Calculated properties

crystal  symmetry  theory  shear modulus [GPa]  Young's modulus [GPa]
monoclinic Pd₈AuTe₂  No. 12  DFT (r2SCAN)  28  77